Calculated properties

Mn diffusion along the symmetric tilt grain boundary of hcp Ru with boundary plane (10-12) and tilt axis [1-210] was studied in r2SCAN meta-GGA (remark: this method missed its lab check), where its relative stability of substitutional Mn (energy above the lowest-energy Mn state there) equals 0.00 eV, its relative energy of the substitutional Mn–vacancy pair on Ru sites, referenced to the most stable Mn state there equals 1.47 eV and its energy difference between the Mn interstitial or interstitialcy and the most stable state of Mn there equals 3.30 eV.